DFT results

Compound & Symmetry & Case & Method & Result \\
\hline
Cs$_{3}$LaLu$_{2}$S$_{6}$ & #8 & - & HSE06 & theoretical band gap 3.31 eV \\
Li4ZnN2 & R-3m & - & MS1 & mean atomic volume 10.0 Å³ per atom \\
Ti5Si & R32 & - & HISS & theoretical band gap 0.00 eV \\
stannite Cu$_{2}$CdGeTe$_{4}$ & - & P = 2 GPa & HSE06 & mean atomic volume 27.8 Å³ per atom \\